r2SCAN+rVV10 gives orthorhombic AuKTe3U [Cmcm] an electron density of states mass of 2.9 m_e, an effective density of conduction states at 300 K of 1.3e+20 per cm³, a distance to the next conduction band of its spin of 0.15 eV, a hole mass of 4.3 m_e, a hole density of states mass of 8.2 m_e and an effective density of valence states at 300 K of 5.9e+20 per cm³. r2SCAN meta-GGA gives monoclinic AsMgPSi [Cc] an electron density of states mass of 0.36 m_e, an effective density of conduction states at 300 K of 5.3e+18 per cm³, a distance to the next conduction band of 1.06 eV, a hole mass of 0.47 m_e, a hole density of states mass of 0.46 m_e and an effective density of valence states at 300 K of 7.8e+18 per cm³. r2SCAN meta-GGA predicts that trigonal Cr2K3LiO8 [P-3m1] has an electron density of states mass of 18 m_e, an effective density of conduction states at 300 K of 1.9e+21 per cm³, a distance to the next conduction band of 0.00 eV, a hole mass of 4.4 m_e, a hole density of states mass of 12 m_e and an effective density of valence states at 300 K of 1.1e+21 per cm³. r2SCAN+rVV10 gives rhombohedral CdInPS [R3m] an electron density of states mass of 0.11 m_e, an effective density of conduction states at 300 K of 9.4e+17 per cm³, a distance to the next conduction band of 1.15 eV, a hole mass of 0.49 m_e, a hole density of states mass of 1.2 m_e and an effective density of valence states at 300 K of 3.1e+19 per cm³. r2SCAN meta-GGA gives trigonal BaO8S2Sr [P-3m1] an electron density of states mass of 0.69 m_e, an effective density of conduction states at 300 K of 1.4e+19 per cm³, a distance to the next conduction band of 1.30 eV, a hole mass of 3.2 m_e, a hole density of states mass of 5.6 m_e and an effective density of valence states at 300 K of 3.3e+20 per cm³. r2SCAN meta-GGA predicts that monoclinic CeN4PuSr2 [P2/m] has an electron density of states mass of 5.5 m_e, an effective density of conduction states at 300 K of 3.2e+20 per cm³, a distance to the next conduction band of its spin of 0.01 eV, a hole mass of 1.5 m_e, a hole density of states mass of 1.8 m_e and an effective density of valence states at 300 K of 6.3e+19 per cm³. r2SCAN meta-GGA gives orthorhombic OSe2Y2 [Pnma] an electron density of states mass of 0.66 m_e, an effective density of conduction states at 300 K of 1.3e+19 per cm³, a distance to the next conduction band of 0.00 eV, a hole mass of 1.2 m_e, a hole density of states mass of 1.3 m_e and an effective density of valence states at 300 K of 3.7e+19 per cm³. r2SCAN+rVV10 gives monoclinic NpRb2Te4Y [P2/m] an electron density of states mass of 1.2 m_e, an effective density of conduction states at 300 K of 3.1e+19 per cm³, a distance to the next conduction band of its spin of 0.00 eV, a hole mass of 1.3 m_e, a hole density of states mass of 1.3 m_e and an effective density of valence states at 300 K of 3.9e+19 per cm³. r2SCAN+U gives MgCrF5 [P212121] an electron density of states mass of 5.4 m_e, an effective density of conduction states at 300 K of 3.2e+20 per cm³, a distance to the next conduction band of its spin of 0.00 eV, a distance to the conduction bottom of the other spin of 1.20 eV, a hole mass of 25 m_e and a hole density of states mass of 20 m_e. r2SCAN+rVV10 predicts that monoclinic Br17Nb6Rb3S [C2/c] has an electron density of states mass of 6.5 m_e, an effective density of conduction states at 300 K of 4.2e+20 per cm³, a distance to the next conduction band of 0.00 eV, a hole mass of 1.7 m_e, a hole density of states mass of 3.1 m_e and an effective density of valence states at 300 K of 1.4e+20 per cm³. r2SCAN+rVV10 gives monoclinic C2H12GaN2O11P3 [Cc] an electron density of states mass of 0.81 m_e, an effective density of conduction states at 300 K of 1.8e+19 per cm³, a distance to the next conduction band of 1.08 eV, a hole mass of 13 m_e, a hole density of states mass of 13 m_e and an effective density of valence states at 300 K of 1.2e+21 per cm³. r2SCAN meta-GGA predicts that SrAsH [P21/m] has an electron density of states mass of 0.76 m_e, an effective density of conduction states at 300 K of 1.7e+19 per cm³, a distance to the next conduction band of 0.00 eV, a hole mass of 0.46 m_e, a hole density of states mass of 0.62 m_e and an effective density of valence states at 300 K of 1.2e+19 per cm³. r2SCAN meta-GGA gives tetragonal CuK3O2 [P41212] an electron density of states mass of 0.68 m_e, an effective density of conduction states at 300 K of 1.4e+19 per cm³, a distance to the next conduction band of 0.30 eV, a hole density of states mass of 30 m_e, an effective density of valence states at 300 K of 4.1e+21 per cm³ and a distance to the next valence band of 0.00 eV. r2SCAN+rVV10 predicts that monoclinic C9H10O3 [P21] has an electron density of states mass of 3.0 m_e, an effective density of conduction states at 300 K of 1.3e+20 per cm³, a distance to the next conduction band of 0.32 eV, a hole mass of 5.2 m_e, a hole density of states mass of 4.5 m_e and an effective density of valence states at 300 K of 2.4e+20 per cm³. r2SCAN+U+rVV10 gives rhombohedral Br6CrRb3 [R-3c] an electron density of states mass of 5.9 m_e, an effective density of conduction states at 300 K of 3.6e+20 per cm³, a distance to the next conduction band of its spin of 0.00 eV, a distance to the conduction bottom of the other spin of 1.57 eV, a hole mass of 4.0 m_e and a hole density of states mass of 6.5 m_e. r2SCAN+rVV10 gives monoclinic BaGaSb3 [Cc] an electron density of states mass of 0.63 m_e, an effective density of conduction states at 300 K of 1.3e+19 per cm³, a distance to the next conduction band of 0.11 eV, a hole mass of 0.54 m_e, a hole density of states mass of 0.98 m_e and an effective density of valence states at 300 K of 2.4e+19 per cm³.